Calculated properties

- ScGaTeO6 (space group P-31c): r2SCAN elastic constant (C11) 339 GPa, elastic constant (C12) 147 GPa, elastic constant (C13) 112 GPa, elastic constant (C33) 227 GPa, elastic constant (C44) 103 GPa, elastic constant (C15) 14.4 GPa
- RuPdGa2 (space group P4/mmm): r2SCAN elastic constant (C11) 300 GPa, elastic constant (C12) 129 GPa, elastic constant (C13) 155 GPa, elastic constant (C33) 276 GPa, elastic constant (C44) 80.1 GPa, elastic constant (C66) 63.3 GPa
- CoSc6Br10 (space group P-1): r²SCAN+rVV10 elastic constant (C44) 18.7 GPa, elastic constant (C55) 17.9 GPa, elastic constant (C66) 18.8 GPa, elastic constant (C14) 0.1 GPa, elastic constant (C15) -1.3 GPa, elastic constant (C16) -2.1 GPa
- FeRu5Al6 (space group Immm): r2SCAN elastic constant (C11) 375 GPa, elastic constant (C12) 120 GPa, elastic constant (C13) 109 GPa, elastic constant (C22) 318 GPa, elastic constant (C23) 147 GPa, elastic constant (C33) 367 GPa
- Sr2GaSbSe5 (space group Cmc21): r²SCAN+rVV10 elastic constant (C11) 95.3 GPa, elastic constant (C12) 27.8 GPa, elastic constant (C13) 32.5 GPa, elastic constant (C22) 62.4 GPa, elastic constant (C23) 38.7 GPa, elastic constant (C33) 57.4 GPa
- V2O5 (space group P1): r²SCAN+rVV10 elastic constant (C24) -2.8 GPa, elastic constant (C25) 23.6 GPa, elastic constant (C26) -26.7 GPa, elastic constant (C34) 22.7 GPa, elastic constant (C35) 55.7 GPa, elastic constant (C36) -14.7 GPa
- C28H22N2O18Sm2 (space group P-1): r²SCAN+rVV10 elastic constant (C45) -15.7 GPa, elastic constant (C46) 3.6 GPa, elastic constant (C56) -8.7 GPa
- Sr2CuF8 (space group P-1): r2SCAN elastic constant (C24) 0.6 GPa, elastic constant (C25) 1.9 GPa, elastic constant (C26) -11.4 GPa, elastic constant (C34) 10.5 GPa, elastic constant (C35) 9.3 GPa, elastic constant (C36) -14.8 GPa
- Te (space group Cmmm): r²SCAN+rVV10 (remark: elastically unstable) elastic constant (C11) 24.9 GPa, elastic constant (C12) 21.4 GPa, elastic constant (C13) 16.6 GPa, elastic constant (C22) 79.0 GPa, elastic constant (C23) 5.5 GPa, elastic constant (C33) 125 GPa
- La3Ag4Al2 (space group C2/m): r2SCAN elastic constant (C11) 84.9 GPa, elastic constant (C12) 54.8 GPa, elastic constant (C13) 49.1 GPa, elastic constant (C22) 115 GPa, elastic constant (C23) 46.7 GPa, elastic constant (C33) 84.6 GPa
- Sr2ZnPdO5 (space group Cmc21): r2SCAN elastic constant (C44) 52.9 GPa, elastic constant (C55) 43.0 GPa, elastic constant (C66) 48.0 GPa
- K2MgV2O7 (space group P42/mnm): r2SCAN elastic constant (C11) 72.0 GPa, elastic constant (C12) 39.6 GPa, elastic constant (C13) 21.8 GPa, elastic constant (C33) 57.0 GPa, elastic constant (C44) 13.1 GPa, elastic constant (C66) 28.0 GPa
- ZnGa2TeSe3 (space group P1): r²SCAN+rVV10 elastic constant (C11) 66.1 GPa, elastic constant (C12) 32.0 GPa, elastic constant (C13) 34.9 GPa, elastic constant (C22) 65.0 GPa, elastic constant (C23) 34.7 GPa, elastic constant (C33) 68.4 GPa
- Co5CrO12 (space group P-1): r²SCAN+U+rVV10 elastic constant (C44) 12.5 GPa, elastic constant (C55) 11.4 GPa, elastic constant (C66) 110 GPa, elastic constant (C14) -0.9 GPa, elastic constant (C15) -5.4 GPa, elastic constant (C16) -15.8 GPa
- Ta8W2Mo (space group C2/m): r2SCAN elastic constant (C44) 74.2 GPa, elastic constant (C55) 84.9 GPa, elastic constant (C66) 72.3 GPa, elastic constant (C15) -12.1 GPa, elastic constant (C25) -5.0 GPa, elastic constant (C35) 9.1 GPa
- RhF4 (space group Fdd2): r2SCAN elastic constant (C11) 86.1 GPa, elastic constant (C12) 55.1 GPa, elastic constant (C13) 23.9 GPa, elastic constant (C22) 97.9 GPa, elastic constant (C23) 30.6 GPa, elastic constant (C33) 32.8 GPa